crystal	space group	case	functional	index of refraction n(λ → ∞) at the independent-particle level	long-wavelength birefringence in the independent-particle approximation	measured
wurtzstannite Cu2ZnSiSe4	-	gap: own, wavelength: 589, thickness: 500	r²SCAN with independent particles and r²SCANh's gap, at long wavelengths	2.703	0.083	-
ZrO2	P42/nmc	gap: own, wavelength: 589, thickness: 500	r²SCAN+rVV10 with independent particles and r²SCAN+rVV10's gap, at long wavelengths	2.26	0.109	ZrO2 (baddeleyite, P21/c): size of the birefringence = 0.07 (greatest minus least index); ZrO2 (tetragonal, P42/nmc): refractive index = 2.05 (film, visible region, approximate)
MgMnTe2	P-4m2, #115	gap: HSE06, wavelength: 589, thickness: 200	r²SCAN with independent particles and HSE06's gap, at long wavelengths	2.35	0.026	-
orthorhombic perovskite BaPbO3	-	gap: own, wavelength: 589, thickness: 500	r²SCAN with independent particles and r²SCAN0's gap, at long wavelengths	2.342	0.035	-
Sr2AlTaO6	P4/mmm, #123	gap: own, wavelength: 589, thickness: 500	r²SCAN with independent particles and r²SCAN0's gap, at long wavelengths	1.921	0.052	-
Mn2In2O7	Fd-3m	gap: G0W0, wavelength: 589, thickness: 30	r²SCAN+rVV10 with independent particles and G0W0's gap, at long wavelengths	2.49	0.000	-
warwickite MgGaO(BO3)	-	gap: HSE06, wavelength: 589, thickness: 500	r²SCAN with independent particles and HSE06's gap, at long wavelengths	1.73	0.043	-
Nd2(CN2)NCl	Cmmm, #65	gap: HSE06, wavelength: 589, thickness: 500	r²SCAN+rVV10 with independent particles and HSE06's gap, at long wavelengths	2.19	0.101	-
Cs3AlO3	P2_1/c, #14	gap: HSE06, wavelength: 589, thickness: 500	r²SCAN with independent particles and HSE06's gap, at long wavelengths	1.756	0.031	-
MgZn7O8	P3m1	gap: HSE06, wavelength: 532, thickness: 500	r²SCAN with independent particles and HSE06's gap, at long wavelengths	1.89	0.007	-
Hg3GeO4	P1, #1	gap: HSE06, wavelength: 589, thickness: 500	r²SCAN with independent particles and HSE06's gap, at long wavelengths	2.11	0.412	-
Cs4HfO4	P21/c	gap: own, wavelength: 532, thickness: 500	r²SCAN with independent particles and r²SCAN's gap, at long wavelengths	1.81	0.020	-